Calculated properties

formula, case, method, remark, log10 of the reverse reaction rate per site in s⁻¹ at unit coverages and 300 °C
N2H4* → 2 NH2* on Cp-precovered Ir(111) (1.9 Cp/nm²), 1.61 nm² cell, harmonic transition-state theory on RPBE//rev-vdW-DF2, the layer rearranges into a lower form than its reference; the layer has a lower arrangement that the search missed, 1.6
the reaction H2* + Cl* → HCl* + H* on Ru/Si-terminated CsCl-type RuSi(110) precovered with 8.2 Cl per nm², 0.97 nm² cell, harmonic transition-state theory on optB88-vdW//rev-vdW-DF2, "the same calculation in rev-vdW-DF2 missed its lab check on clean surfaces' barriers; the surface itself rearranges; the layer rearranges into a lower form than its reference; the layer has a lower arrangement that the search missed; the layer rearranges into a higher form than its reference, and a lower one may exist; the search may have missed a lower arrangement of the layer", 4.4
reaction Si2H6* → 2 SiH3* on Ru(10-15) precovered with 2.4 Me-amd per nm², "1.69 nm² cell, Me-amd: N,N'-dimethylacetamidinate", harmonic transition-state theory on optB88-vdW//rev-vdW-DF2, "the same calculation in rev-vdW-DF2 missed its lab check on clean surfaces' barriers; an adsorbed state may be short-lived; the barrier may be far too high, as the path may not begin at the reactant's lowest pose; only an estimate, as no saddle converged", 0.7